First-principles data

* SiH3N(CH3)2 adsorbed on Si-terminated NbSi2(10-12) precovered with 16.3 F per nm², 1.53 nm² cell: rev-vdW-DF2 (remark: the surface itself rearranges; it may split as it lands; the layer has a lower arrangement that the search missed; may include a further rebuilding of the surface) intramolecular C–N bond length of the adsorbed species 1.45 Å, intramolecular N–Si bond length of the adsorbed species 1.75 Å, r_max(Si–H), adsorbate-internal bonds 1.50 Å
* SiH3N(CH3)2 adsorbed on Si-terminated TaSi2(10-12) precovered with 6.5 I per nm², 1.53 nm² cell: rev-vdW-DF2 (remark: the surface itself rearranges; an adsorbed state may be short-lived; it may split as it lands; the search may have missed a lower arrangement of the layer) intramolecular C–N bond length of the adsorbed species 1.46 Å, intramolecular N–Si bond length of the adsorbed species 1.74 Å, r_max(Si–H), adsorbate-internal bonds 1.50 Å